reaction Ru(C6H6)(tmm)* → Ru(cyclo[CCHCHCHCHCH])(tmm)* + H* on Ru(0001) precovered with 10.1 H per nm², 1.59 nm² cell, tmm: trimethylenemethane; optB88-vdW//rev-vdW-DF2 (remark: the same calculation in rev-vdW-DF2 missed its lab check on clean surfaces' barriers; the barrier may be too high, as the path starts above the reactants' lowest state; the search may have missed a lower arrangement of the layer; any barrier to entering the layer is left out); transition-state energy relative to the gas-phase reactant -0.68 eV